Calculated properties

At the HSE06, without spin-orbit coupling level, Zn₃BeO₄ (I4̄2m, no. 121) shows a calculated bandgap of the photodiode absorber of 3.39 eV. At the HSE06, without spin-orbit coupling level, NaSi₂N₃ (Cmc2₁, no. 36) shows a calculated bandgap of the photodiode absorber of 5.76 eV.